Computed values

1. TiTaRu2 (space group P4/mmm), (110) surface, 4.3 Å film: GGA-PBEsol density of states N(E) averaged over approximately EF ± 0.2 eV 0.809 states/eV per atom
2. CdGeAs2, film with its surfaces parallel to the (110) planes, about 8 Å thick (on the ordered crystal's own axes), with N for the outermost As: PBE+D3 electron affinity 4.25 eV
3. Bi2Ir (space group P21/c), (010) facet, 3.4 Å film: GGA-PBEsol vacuum work function 4.36 eV
4. WC-type MoC, Mn replacing Mo (MnMo), 12.5% Mn: GGA-PBEsol density of states N(E) averaged over approximately EF ± 0.4 eV 0.258 states/eV per atom